First-principles data

When an O atom (neighbours Zn at 2.08 Å (which has 4 O), Ga at 2.13 Å (4 O), In at 2.16 Å (6 O), In at 2.17 Å (5 O); 2.52 Å from the defect) at interstitial H (charge -1; as H on metal; nearest metals Ga at 1.6 Å, Zn at 1.8 Å, Zn at 2.5 Å, Ga at 2.6 Å and Zn at 2.7 Å) in amorphous InGaZnO4 (cooled at 3 K/ps) is calculated with r2SCAN (remark: such values missed their lab check; a learned potential made the glass; usually not the lowest form at this charge), the quadrupole coupling C_Q of ¹⁷O is 4.09 MHz and the field-gradient asymmetry η is 0.82.
When an O atom (bonded to 1 In and 2 Ga; 2.96 Å from the defect) at interstitial H (charge -1; as H on metal; nearest metals In at 1.8 Å, Ga at 2.7 Å, In at 2.8 Å, Ga at 2.9 Å and Ga at 3.1 Å) in amorphous In-Ga oxide (In:Ga = 1:1) is calculated with LAK on r2SCAN geometries (remark: such values missed their lab check; a learned potential made the glass; usually not the lowest form at this charge), the quadrupole coupling C_Q of ¹⁷O is 4.28 MHz.
We ran LAK on r2SCAN geometries on an O atom (bonded to 3 In and 1 Ga; 2.55 Å from the defect) at interstitial H (charge +1; as a hydroxyl; nearest metals In at 2.4 Å, In at 2.5 Å, Ga at 2.6 Å, In at 2.8 Å and In at 3.0 Å) in amorphous In-Ga-Zn oxide (In:Ga:Zn = 2:1:1) (remark: such values missed their lab check; a learned potential made the glass) and found that its quadrupole coupling C_Q of ¹⁷O is 1.73 MHz.
When an O atom (bonded to 3 In and 1 Zn; 3.74 Å from the defect) at an O vacancy (charge +2; the missing O was bonded to 2 In and 2 Zn; nearest metals Zn at 2.3 Å, In at 2.6 Å, Zn at 2.8 Å, In at 2.8 Å and Ga at 3.1 Å) in amorphous phase of In-Ga-Zn-O with 5:1:3 cation stoichiometry is calculated with LAK on r2SCAN geometries (remark: such values missed their lab check; a learned potential made the glass; includes a lasting rearrangement of the glass), the quadrupole coupling C_Q of ¹⁷O is 1.55 MHz.
When an O atom (bonded to 1 Ga and 3 Zn at 1.89 to 2.19 Å) in amorphous phase of In-Ga-Zn-O with 1:1:2 cation stoichiometry (quenched, defect-free, sample ID 2) is calculated with r2SCAN (remark: such values missed their lab check; a learned potential made the glass), the quadrupole coupling C_Q of ¹⁷O is 2.49 MHz and the field-gradient asymmetry η is 0.36.
When an O atom (bonded to 1 In and 3 Zn; 2.63 Å from the defect) at an O vacancy (charge +2; the missing O was bonded to 3 In and 1 Zn; nearest metals In at 2.0 Å, In at 2.2 Å, In at 2.6 Å, Zn at 2.8 Å and Zn at 2.9 Å) in amorphous oxide of In and Zn in the atomic ratio 1:3 is calculated with LAK on r2SCAN geometries (remark: such values missed their lab check; a learned potential made the glass; includes a lasting rearrangement of the glass), the quadrupole coupling C_Q of ¹⁷O is 2.48 MHz.
When an O atom (bonded to 1 In, 1 Ga and 2 Zn at 1.83 to 2.26 Å) in amorphous phase of In-Ga-Zn-O with 2:1:2 cation stoichiometry (quenched, defect-free, sample ID 2) is calculated with HSE06 on r2SCAN geometries (remark: such values missed their lab check; a learned potential made the glass), the quadrupole coupling C_Q of ¹⁷O is -1.45 MHz.
When an O atom (bonded to 2 In and 1 Ga; 2.12 Å from the defect) at interstitial H (charge +1; as a hydroxyl; nearest metals Ga at 2.5 Å, In at 2.7 Å, Ga at 2.9 Å, Ga at 3.2 Å and In at 3.2 Å) in amorphous oxide of In and Ga in the atomic ratio 3:1 is calculated with r2SCAN (remark: such values missed their lab check; a learned potential made the glass), the quadrupole coupling C_Q of ¹⁷O is 3.88 MHz and the field-gradient asymmetry η is 0.20.
We ran HSE06 on r2SCAN geometries on an O atom (bonded to 4 In at 2.12 to 2.19 Å) in amorphous In₂O₃ (quenched, defect-free, sample ID 3) (remark: such values missed their lab check; a learned potential made the glass) and found that its quadrupole coupling C_Q of ¹⁷O is 1.69 MHz.
We ran r2SCAN on an O atom (bonded to 1 In and 2 Ga; 2.71 Å from the defect) at an O vacancy holding one H (charge -1; as H on metal; the missing O was bonded to 1 In, 1 Ga and 1 Zn; nearest metals Zn at 1.8 Å, In at 1.8 Å, In at 2.8 Å, In at 2.9 Å and Ga at 3.1 Å) in amorphous phase of In-Ga-Zn-O with 4:2:3 cation stoichiometry (remark: such values missed their lab check; a learned potential made the glass; metals trap two of the electrons, and in HSE06 such forms are almost never as stable as charge +1) and found that its quadrupole coupling C_Q of ¹⁷O is -4.19 MHz and its field-gradient asymmetry η is 0.77.
We ran HSE06 on r2SCAN geometries on an O atom (bonded to 2 In and 1 Zn; 3.63 Å from the defect) at an O vacancy (charge 0; the missing O was bonded to 2 In and 2 Zn; nearest metals Zn at 1.7 Å, In at 1.8 Å, In at 2.1 Å, Zn at 2.9 Å and Zn at 3.5 Å) in amorphous oxide of In and Zn in the atomic ratio 1:2 (remark: such values missed their lab check; a learned potential made the glass; it may ionize in a larger cell) and found that its quadrupole coupling C_Q of ¹⁷O is 3.66 MHz.
We ran LAK on r2SCAN geometries on an O atom (bonded to 2 Ga and 1 Zn; 3.50 Å from the defect) at interstitial H (charge +1; as a hydroxyl; nearest metals Ga at 2.4 Å, Zn at 2.5 Å, Zn at 2.8 Å, Zn at 2.9 Å and Zn at 2.9 Å) in amorphous phase of In-Ga-Zn-O with 1:3:2 cation stoichiometry (remark: such values missed their lab check; a learned potential made the glass) and found that its quadrupole coupling C_Q of ¹⁷O is 3.70 MHz.
We ran r2SCAN on an O atom (bonded to 4 Zn; 3.37 Å from the defect) at interstitial H (charge -1; as H on metal; nearest metals Zn at 1.6 Å, Zn at 1.9 Å, Zn at 2.6 Å, Zn at 2.8 Å and Zn at 2.9 Å) in amorphous phase of In-Ga-Zn-O with 1:1:4 cation stoichiometry (remark: such values missed their lab check; a learned potential made the glass; usually not the lowest form at this charge; includes a lasting rearrangement of the glass) and found that its quadrupole coupling C_Q of ¹⁷O is 3.00 MHz and its field-gradient asymmetry η is 0.55.
We ran HSE06 on r2SCAN geometries on an O atom (bonded to 1 In and 4 Zn; 3.87 Å from the defect) at an O vacancy holding one H (charge +1; as H on metal; the missing O was bonded to 3 In; nearest metals In at 2.1 Å, In at 2.2 Å, In at 2.9 Å, In at 3.5 Å and Zn at 3.6 Å) in amorphous In-Zn oxide (In:Zn = 1:5) (remark: such values missed their lab check; a learned potential made the glass) and found that its quadrupole coupling C_Q of ¹⁷O is -2.65 MHz.
We ran r2SCAN on an O atom (bonded to 3 In and 1 Ga at 1.88 to 2.28 Å) in amorphous phase of In-Ga-Zn-O with 3:1:2 cation stoichiometry (quenched, defect-free, sample ID 4) (remark: such values missed their lab check; a learned potential made the glass) and found that its quadrupole coupling C_Q of ¹⁷O is 3.57 MHz and its field-gradient asymmetry η is 0.25.
We ran HSE06 on r2SCAN geometries on an O atom (bonded to 1 Ga and 3 Zn; 3.40 Å from the defect) at interstitial H (charge +1; as a hydroxyl; nearest metals Zn at 2.4 Å, Zn at 2.4 Å, Zn at 2.6 Å, Zn at 2.8 Å and Zn at 2.8 Å) in amorphous Ga-Zn oxide (Ga:Zn = 1:5) (remark: such values missed their lab check; a learned potential made the glass; includes a lasting rearrangement of the glass) and found that its quadrupole coupling C_Q of ¹⁷O is 1.98 MHz.